Calculated properties

(110) tetragonal Al<sub>2</sub>FeSc surface [#123], slab thickness = 8.3 Å | rMS-RPBEl | work function 3.6 eV
RhSb, thin film exposing the (001) face, ~10 Å thick, outermost Sb replaced by Bi | r²SCAN | work function 4.3 eV